DFT results

Formula, Case, Theory, Remark, Result
gas-phase reaction GaH2(NHtBu) → GaH + tBuNH2, -, ωB97M-V//PBE0-D3(BJ), not checked against measurements, "H_TS − H_reactants at 298 K, single step 250.7 kJ/mol; single-step Gibbs free energy barrier at 298 K and 1 bar 248 kJ/mol; single-step Gibbs free energy barrier at 500 K and 1 bar 247 kJ/mol; single-step Gibbs free energy barrier at 700 K and 1 bar 246 kJ/mol"
gas-phase oxygen transfer Ru(tmm)(CO)2 + N2O → RuO(tmm)(CO)2 + N2, tmm: trimethylenemethane, ωB97M-V//ωB97X-D3(BJ), this method missed its lab check on activation energies, "Δ‡H at 298 K (singlet PES, referenced to separated reactants) 115.9 kJ/mol"
vapor-phase conversion of Co(CO)2(NO) into Co(C2H5)I(CO)2(NO) via CH3CH2I oxidative addition, -, PBE0-D3(BJ)//ωB97X-D3(BJ), the same calculation in ωB97M-V missed its lab check on activation energies; spin-contaminated; backside and radical paths weren't searched, "Δ‡H at 298 K (singlet PES, referenced to separated reactants) 55.6 kJ/mol"
gas-phase reaction ZrCp2(OiPr)2 → ZrCp2(OH)(OiPr) + propene, -, r2SCAN-D4//PBE0-D3(BJ), not checked against measurements, "H_TS − H_reactants at 298 K, single step 243.3 kJ/mol"
gas-phase reaction Hf(NEt2)4 + NH3 → Hf(NH2)(NEt2)3 + HNEt2, -, ωB97M-V//PBE0-D3(BJ), not checked against measurements; the barrier from the reactants' complex may be much higher, "H_TS − ΣH(separated reactants) at 298 K, one step 15.4 kJ/mol; single-step activation free energy from separated reactants at 298 K and 1 bar 66 kJ/mol; single-step activation free energy from separated reactants at 500 K and 1 bar 99 kJ/mol; single-step activation free energy from separated reactants at 700 K and 1 bar 132 kJ/mol"
gas-phase reaction cyclo[C(CH2CH3)(SiH3)CHCHCHCH] → cyclo[C(CHCH3)CHCHCHCH] + SiH4, -, r2SCAN+rVV10//PBE0-D3(BJ), the same calculation in ωB97M-V missed its lab check on main-group barriers, "transition-state enthalpy relative to reactants at 298 K, one step 261.7 kJ/mol"
gas-phase reaction BMe3 + HF → BMe2F + CH4, -, ωB97M-V//PBE0-D3(BJ), not checked against measurements; the barrier from the reactants' complex may be much higher, "H_TS − ΣH(separated reactants) at 298 K, one step 71.7 kJ/mol; single-step activation free energy from separated reactants at 298 K and 1 bar 118 kJ/mol; single-step activation free energy from separated reactants at 500 K and 1 bar 147 kJ/mol; single-step activation free energy from separated reactants at 700 K and 1 bar 176 kJ/mol"
the gas-phase reaction SiH3(NiPr2) + HF → SiH2F(NiPr2) + H2, -, r2SCAN-D4//PBE0-D3(BJ), not checked against measurements; the barrier from the reactants' complex may be much higher, "H_TS − ΣH(separated reactants) at 298 K, one step 81.1 kJ/mol"
gas-phase reaction SiH2I2 + HF → SiH2FI + HI, -, ωB97M-V//PBE0-D3(BJ), not checked against measurements; the barrier from the reactants' complex may be much higher, "H_TS − ΣH(separated reactants) at 298 K, one step 97.3 kJ/mol; single-step activation free energy from separated reactants at 298 K and 1 bar 137 kJ/mol; single-step activation free energy from separated reactants at 500 K and 1 bar 165 kJ/mol; single-step activation free energy from separated reactants at 700 K and 1 bar 192 kJ/mol"
gas-phase reaction Al(EtCp) → AlH + cyclo[C(CHCH3)CHCHCHCH], -, RPBE//PBE0-D3(BJ), the same calculation in ωB97M-V missed its lab check on main-group barriers; the saddle lies below the separated products, "transition-state enthalpy relative to reactants at 298 K, one step 185.5 kJ/mol"
the gas-phase reaction TiCl3(NEt2) → TiCl3(NHEt) + C2H4, -, ωB97M-V//PBE0-D3(BJ), not checked against measurements, "H_TS − H_reactants at 298 K, single step 293.6 kJ/mol; single-step Gibbs free energy barrier at 298 K and 1 bar 292 kJ/mol; single-step Gibbs free energy barrier at 500 K and 1 bar 290 kJ/mol; single-step Gibbs free energy barrier at 700 K and 1 bar 288 kJ/mol"
gas-phase reaction InMe2(NEtMe) → InMe2(NHMe) + C2H4, -, ωB97M-V//PBE0-D3(BJ), not checked against measurements, "H_TS − H_reactants at 298 K, single step 262.7 kJ/mol; single-step Gibbs free energy barrier at 298 K and 1 bar 263 kJ/mol; single-step Gibbs free energy barrier at 500 K and 1 bar 263 kJ/mol; single-step Gibbs free energy barrier at 700 K and 1 bar 263 kJ/mol"
gas-phase reaction P(OEt)3 + H2O → P(OH)(OEt)2 + EtOH, -, CCSD(T)//PBE0-D3(BJ), not checked against measurements; the barrier from the reactants' complex may be much higher, "H_TS − ΣH(separated reactants) at 298 K, one step 162.0 kJ/mol"
gas-phase reaction Ga(iPr-amd)3 + H2O → Ga(OH)(iPr-amd)2 + HiPr-amd, "iPr-amd: N,N'-diisopropylacetamidinato", r2SCAN-D4//PBE0-D3(BJ), not checked against measurements; the barrier from the reactants' complex may be much higher, "H_TS − ΣH(separated reactants) at 298 K, one step 26.6 kJ/mol"
gas-phase reaction Ta(OMe)5 + NH3 → Ta(NH2)(OMe)4 + MeOH, -, ωB97M(2)//PBE0-D3(BJ), not checked against measurements; the saddle lies below the separated products; the barrier from the reactants' complex may be much higher, "H_TS − ΣH(separated reactants) at 298 K, one step 11.7 kJ/mol"
gas-phase addition MoO2(acac)2 + H2 → MoH(O)(acac)2(OH), acac: acetylacetonate, PBE0-D3(BJ)//ωB97X-D3(BJ), not checked against measurements, "Δ‡H at 298 K (singlet PES, referenced to separated reactants) 202.7 kJ/mol"
gas-phase reaction MoCl6 + H2O → MoCl5(OH) + HCl, -, r2SCAN-D4//PBE0-D3(BJ), not checked against measurements; the barrier from the reactants' complex may be much higher, "H_TS − ΣH(separated reactants) at 298 K, one step 65.6 kJ/mol"
gas-phase reaction Nb((CH3)3CN)(N(CH3)2)3 → Nb((CH3)3CN)(CH3NCH2)(N(CH3)2) + HN(CH3)2, -, PBE0-D3(BJ), the same calculation in ωB97M-V missed its lab check on main-group barriers; the saddle lies below the separated products, "transition-state enthalpy relative to reactants at 298 K, one step 134.1 kJ/mol; S(TS) − S(reactants) at 298 K and 1 bar, single step -19 J/(mol K)"
the gas-phase reaction Sb(OEt)3 + HF → SbF(OEt)2 + EtOH, -, PBE0-D3(BJ), not checked against measurements; the reactants first form a complex; the barrier from the reactants' complex may be much higher, "H_TS − ΣH(separated reactants) at 298 K, one step -19.6 kJ/mol; entropy of activation at 298 K and 1 bar (elementary step, from separated reactants) -156 J/(mol K)"
SiHCl3 + Si2H6 → SiH2Cl2 + SiH3SiH2Cl (gas-phase ligand exchange), -, PBE0-D3(BJ)//ωB97X-D3(BJ), not checked against measurements, "Δ‡H at 298 K (singlet PES, referenced to separated reactants) 164.5 kJ/mol"
gas-phase reaction Al(N(CH3)2)2(hfac) → AlH(N(CH3)2)(hfac) + CH3NCH2, hfac: hexafluoroacetylacetonate, rev-vdW-DF2//PBE0-D3(BJ), the same calculation in ωB97M-V missed its lab check on main-group barriers, "transition-state enthalpy relative to reactants at 298 K, one step 202.8 kJ/mol"
vapor-phase conversion of IrH(CO)3 into IrH2(OH)(CO)3 via H2O oxidative addition, -, ωB97M-V//ωB97X-D3(BJ), this method missed its lab check on activation energies, "Δ‡H at 298 K (singlet PES, referenced to separated reactants) 133.2 kJ/mol"
the gas-phase silylation Ti(N(CH3)2)2Cl2 + SiH4 → Ti(N(CH3)2)(SiH3)Cl2 + HN(CH3)2, -, PBE0-D3(BJ)//ωB97X-D3(BJ), not checked against measurements, "Δ‡H at 298 K (singlet PES, referenced to separated reactants) 123.3 kJ/mol"
gas-phase reaction Mo(iPrCp)2H2 + NH3 → Mo(iPrCp)H2(NH2) + iPrCpH, -, ωB97M(2)//PBE0-D3(BJ), not checked against measurements; the saddle lies below the separated products; the functionals disagree widely; the barrier from the reactants' complex may be much higher, "H_TS − ΣH(separated reactants) at 298 K, one step 209.9 kJ/mol"